Computed values

Calculations on C8H6S2 (P21/c, no. 14) (+1.5% axial strain along [001] at fixed cross-section) with SCAN yield an electron effective mass of 2.95 m_0.